First-principles data

Crystal  Case  Method  Remark  Segregation energy referenced to dopants in the middle of the film (negative when segregation is favored) [eV per Gd]
free-standing HfO2 slab (parent phase: monoclinic P21/c, orientation: (-111), cation layers: 6)  clean surfaces, 2 Gd substituting for Hf and 1 O vacancy per 44 Å² cell, dopants in the subsurface (second) cation layer  LDA on r²SCAN+rVV10 geometries  the same calculation in r2SCAN+rVV10 missed its lab check; includes a move of the O vacancy to the surface  -0.590